the surface reaction CH<sub>2</sub>C(CH)O_ads → CH<sub>2</sub>C(C)O_ads + H_ads on single-crystal Pt(111) was studied in rev-vdW-DF2 (remark: this method missed its lab check), where its energy barrier for the surface reaction from the adsorbed initial state equals 0.49 eV.

Within r2SCAN on r2SCAN+rVV10 geometries, a C atom (in C6H16N, which has no bond to the surface; bonded to 2 H, N and C; one of 3 alike) of reacted NEt3 (turned into C6H16N (with H from the slab, with no bond to the surface)) on TiN(111) covered by 2/3 ML O + 1/3 ML OH, both on the N sites that continue the bulk lattice (1.08 nm⁻² coverage) (remark: an idealized termination; other products may be lower) is found to have a ground-state q<sub>Bader</sub>(C) of 0.26 e.

Within r2SCAN on r2SCAN+rVV10 geometries, a surface Al atom (bonded to 3 N, and to Cl of the adsorbate; 1.7 Å below the adsorbate-free surface's top heavy atom) beside reacted AlCl3 (split into AlCl2 (on Al and F) and Cl (on Al)) on AlN(0001) with 3/4 ML of F (1 ML = one per top-layer Al atom) (1.00 nm⁻² coverage) (remark: the slab has an unscreened polarization field; other products may be lower) is found to have a ground-state q<sub>Bader</sub>(Al) of 2.40 e and a final-state partial charge on Al from Bader analysis, including the charge of the core hole of 2.65 e.

Cu3Au-type HfIr<sub>3</sub> was studied in r2SCAN + SOC (remark: not checked against measurements), where its ρ₀λ product (constant mean free path approximation) equals 8.99 ×10⁻¹⁶ Ω m².

the gas-phase reaction Si(NMe2)(OiPr)3 → Si(OiPr)3 + NMe2 was studied in a collision-limit estimate on ωB97M(2)//PBE0-D3(BJ) (remark: not checked against measurements), where its upper bound on log10(k∞/s⁻¹) at 200 °C equals -27.6, its upper bound on log10(k∞/s⁻¹) at 300 °C equals -19.2 and its upper bound on log10(k∞/s⁻¹) at 400 °C equals -13.3.

Within rev-vdW-DF2, NH<sub>2</sub> on an otherwise clean Cu(100) surface (molecular adsorption, coverage 0.99 nm⁻²) (remark: the same calculation in r2SCAN+rVV10 missed its lab check) is found to have an adsorption energy E<sub>ads</sub> (negative = exothermic) of -2.84 eV.

An O atom (neighbours Ga at 1.81 Å (which has 4 O), In at 2.11 Å (5 O), In at 2.16 Å (5 O); 2.63 Å from the defect) at interstitial H (charge -1; as H on metal; nearest metals In at 1.8 Å, In at 2.0 Å, In at 3.0 Å, Ga at 3.0 Å and Zn at 3.2 Å) in amorphous 2:1:2 indium-gallium-zinc oxide was studied in r2SCAN (remark: not checked against measurements; a learned potential made the glass; usually not the lowest form at this charge; without the cell's charged background, about 0.2 eV higher per unit of positive charge; with the core hole its sign may differ), where its initial-state O 1s core-level shift (CLS) from the mean O binding energy in the defect-free film equals -0.20 eV and its O 1s binding energy shift in the initial-state approximation, relative to the same atom without the defect equals -0.70 eV.

Within LAK on r2SCAN geometries, a Zn atom (bonded to 4 O at 1.95 to 2.10 Å) in amorphous In-Zn oxide (In:Zn = 1:5) (defect-free, quenched sample 1) (remark: such values missed their lab check; a learned potential made the glass) is found to have an electric quadrupole interaction constant C_Q(⁶⁷Zn) of 29.9 MHz.

Within ωB97M-V//ωB97X-D3(BJ), the splitting of the free LaBr⁺ molecular ion into a singly charged lanthanum cation and a neutral bromine atom (remark: not checked against measurements; includes a large, rough spin-orbit shift; an atom's spin-orbit lowering may be too small) is found to have a 0 K dissociation energy of 4.25 eV.

The reaction O-H* + Hf(NMe2)4 → O-Hf(NMe2)3* + HNMe2 (Hf(NMe2)4 = tetrakis(dimethylamido)hafnium) on a-TiO<sub>2</sub> with a surface OH coverage of 4.1 per nm² (slab cell with a surface area of 1.46 nm²) was studied in r2SCAN+rVV10 (remark: this method missed its lab check on barriers; one patch of a glass that a learned potential made), where its activation energy E<sub>a</sub> referenced to the adsorbed state equals 0.32 eV and its transition-state level, with the zero of energy at the separated reactants equals -2.19 eV.

Ta<sub>i</sub> in cubic Y<sub>2</sub>O<sub>3</sub> was studied in HSE06 (remark: a lower state may be missing; spin-orbit coupling matters here, and is left out; less sure for a partly filled d or f shell; a charge may not be stable; the host's gap may be too narrow; this method missed its lab check), where its transition level ε(4+/3+) measured from the VBM equals 2.97 eV and its transition level ε(4+/3+) measured down from the CBM equals 2.68 eV.

Within ωB97M-V/SMD//B3LYP-D4, the third intermediate in the aqueous cleavage of the Si-O bond of SiF3-OB(OH)2 (a cluster model of borosilicate glass) by H3PO4 (3 further explicit waters, etchant at 1 mol/L, associative path; at this point: adduct) is found to have a Si-O WBO (bond to leaving group) of 0.37, an intrinsic atomic orbital (IAO) charge on the Si center of 1.97 e and a partial charge on the leaving oxygen from intrinsic atomic orbital analysis of -0.71 e.

Ta on Si's site in 3C-SiC (F-43m) (charge +1, no free-carrier scattering, 1e20 defects/cm³) was studied in HSE06 (partly with r2SCAN force constants) + T-matrix and Boltzmann transport (remark: the same calculation in r2SCAN missed its lab check on dopants that give free carriers; the defect's scattering is probably a little low; from a small supercell, whose images affect the defect strongly), where its relative reduction in κ<sub>ph</sub> (300 K) equals 69 % and its additional thermal resistivity at 300 K equals 4.1 m K/kW.

A C atom (in C13H17HfO; bonded to H, 2 C and Hf; one of 8 alike) of the adsorbed product of the step N-H* + Hf(MeCp)2Me(OMe) → N-Hf(MeCp)2(OMe)* + CH4 on β-Si<sub>3</sub>N<sub>4</sub>(0001) (6.0 NH<sub>2</sub>/nm², 6.0 NH/nm²) (0.67 nm⁻² coverage) was studied in r2SCAN+rVV10 (remark: the product may have lower forms), where its d(C–H) equals 1.08 Å, its minimum C–C bond length equals 1.41 Å, its longest C–C bond length equals 1.42 Å, its d(C–Hf) equals 2.60 Å and its perpendicular height above the outermost heavy atom of the adsorbate-free substrate equals 4.2 Å.

Within r2SCAN + Boltzmann transport, CaCu5-type LaCu5 (P6/mmm) (remark: this method missed its lab check; the phonons aren't converged) is found to have a ρ<sub>ph</sub> along the a axis at 373 K of 41.7 uOhm cm, an electron-phonon resistivity at 373 K along [001] of 18.8 uOhm cm and an orientationally averaged phonon-limited resistivity at 373 K of 29.7 uOhm cm.

Within r2SCAN on r2SCAN+rVV10 geometries, a substrate-free ZrO<sub>2</sub> film 2 cation layers thick, cut parallel to the (001) plane of the antipolar Pbca crystal (Miller indices referred to a 10.1 × 5.3 × 5.1 Å cell, clean surface) (remark: not checked against measurements; the film left that phase as it relaxed, and what it became depends on the search) is found to have a surface excess energy per unit area relative to the parent crystal, averaged over both sides of 1.336 J/m², an energy measured from that of the bulk P21/c monoclinic structure of 1144.8 meV per cation and an unsigned vacuum potential jump ΔV<sub>vac</sub> between opposite faces of 0.00 eV.

Within r2SCAN-D4//ωB97X-D3(BJ), the gas-phase dissociative ionization e⁻ + Rh(acac)(C2H4) → Rh(C2H4) + acac⁺ (rearranged) + 2 e⁻ (acac: acetylacetonato) (remark: not checked against measurements) is found to have a minimum energy thermochemically required for the reaction at 0 K of 12.05 eV.

an isolated Co adatom at the A step of stepped Ni(111) (square microfacet) was studied in transition-state theory on RPBE (remark: the same calculation in r2SCAN+rVV10 missed its lab check on barriers), where its step-down hop rate per path at 25 °C equals 1100 s⁻¹, its step-down hop rate per path at 100 °C equals 85000 s⁻¹, its step-down hop rate per path at 250 °C equals 1.2e+07 s⁻¹ and its step-down hop rate per path at 400 °C equals 1.8e+08 s⁻¹.

Within r2SCAN with semicore states, a Ga atom (bonded to 4 O at 1.85 to 1.94 Å) in amorphous InGaZnO4 (defect-free, quenched sample 1) (remark: such values missed their lab check; a learned potential made the glass) is found to have a C_Q(⁷¹Ga) of 25.1 MHz.

Within r2SCAN, interstitial Mg at the threading mixed (a+c) dislocation in hexagonal GaN (P6<sub>3</sub>mc) (1/3⟨11-23⟩ dislocation on (1-100), line parallel to [0001], energetically preferred core among those found, defect–defect distance along the line 10.4 Å) (remark: this method missed its lab check in Si; the core shifts or is rebuilt, so it depends on the defects' spacing; may not be converged with the cell's size) is found to have a binding energy to the dislocation (positive = attractive) for a mid-gap Fermi level, charge state 0 at the core and +2 in the bulk of 4.04 eV and an E<sub>b</sub> to the dislocation (q = +2, E<sub>b</sub> > 0 attractive) of 3.49 eV.

Within r2SCAN+rVV10, wurtzite AlN with Si on 6.25% of the cation sites and compensating vacancies on 2.08% of the cation sites ((0001) film at +1% biaxial strain, one quasi-random Al44Si3N48 cell) is found to have an average Born effective charge of Al perpendicular to the c axis of 2.55 e, a mean Born dynamical charge of Al along [0001] or [001] (c axis) of 2.71 e, an average Born effective charge of Si perpendicular to the c axis of 3.09 e, a mean Born dynamical charge of Si along [0001] or [001] (c axis) of 3.16 e, an average Born effective charge of N perpendicular to the c axis of -2.53 e and a mean Born dynamical charge of N along [0001] or [001] (c axis) of -2.68 e.

gaseous WCp⁺ (cation of: (cyclopentadienyl)tungsten) was studied in ωB97M-V//ωB97X-D3(BJ) (remark: a ground state's spin is unsure; the ion may have a lower form), where its multiplicity of the electronic ground state equals 5.

Within LAK on r2SCAN geometries, a Ga atom (bonded to 4 O; 3.87 Å from the defect) at an O vacancy (charge +2; the missing O was bonded to 2 Ga and 2 Zn; nearest metals Ga at 2.1 Å, Zn at 2.4 Å, Zn at 2.8 Å, Ga at 3.0 Å and Zn at 3.4 Å) in amorphous Ga-Zn mixed oxide with a molar Ga-to-Zn ratio of 1:2 (remark: such values missed their lab check; a learned potential made the glass; includes a lasting rearrangement of the glass) is found to have a C_Q(⁷¹Ga) of -16.4 MHz.

the reaction of Si(OCH<sub>3</sub>)<sub>4</sub> with SiH<sub>4</sub> to form CH<sub>3</sub>OSi(OCH<sub>3</sub>)(SiH<sub>3</sub>)OCH<sub>3</sub> and CH<sub>3</sub>OH in the gas phase was studied in PW6B95-D3(BJ)//ωB97X-D3(BJ) (remark: not checked against measurements), where its 298 K reaction enthalpy equals 131.3 kJ/mol.